[TaCl(OH)4(H2O)] in water, oct., spin mult. 1 by B3LYP-D4/C-PCM with 12 explicit outer waters → mean bond length from Ta to Cl 2.537 Å, mean bond length from Ta to hydroxide 1.937 Å, mean bond length from Ta to water 2.220 Å, number of hydrogen bonds donated to the outer waters 6, number of hydrogen bonds accepted from the outer waters 4